An O atom (neighbours Ga at 1.83 Å (which has 4 O), Ga at 1.83 Å (4 O), In at 2.08 Å (5 O)) in a-InGaZnO4 at a low density of 5.53 g/cm³ (no defects, quench #4, broadening = 1 eV, energy calibrated to expt. ZnO peak) was studied in r²SCAN with a full core hole (remark: such values missed their lab check; a learned potential made the glass), where its onset of the O K-edge absorption (where the cross-section reaches 0.25 Mb) equals 533.07 eV, its centroid of the O K-edge absorption (over 528 to 548 eV) equals 538.66 eV and its peak energy of the O K-edge absorption (the only peak) equals 535.5 eV. Within HSE06-D3(BJ)//r²SCAN+rVV10 with a CCSD(T) cluster correction, the etch step (*O)3SiF + HF(g) + H2O(g) → (*O)2SiF2 + *OH + H2O(g) (HF breaking the Si-O back bond, with H2O as the proton's relay) on α-cristobalite SiO2(101) with 4.9 F per nm² (1.63 nm² cell) (remark: r2SCAN+rVV10 missed its lab check on barriers; a better way to the gas may need less; a lower path may exist) is found to have an overall barrier (largest rise from any state to a later one, desorption included) of 1.11 eV.